Calculated properties

Formula; Symmetry; Method; Remark; Result
Ga4NP2Bi; Pmm2; PET-OMat-S (machine-learned potential); -; lowest zone-centre optic mode frequency (negative when imaginary) 39.34 cm^-1
CdO; I4/m; r2SCAN; -; lowest zone-centre optic mode frequency (negative when imaginary) 34.14 cm^-1
GeSH2; Cm; r2SCAN+rVV10; doubtful: it relaxed to a cell whose proportions differ from the given one's by over 8%; lowest zone-centre optic mode frequency (negative when imaginary) 78.56 cm^-1
MgOF; C2/m; r2SCAN; -; "lowest zone-centre optic mode frequency (negative when imaginary) 195.2 cm^-1; mean clamped-ion dielectric constant 2.436; n_avg (long-wavelength limit, mean over directions) 1.561"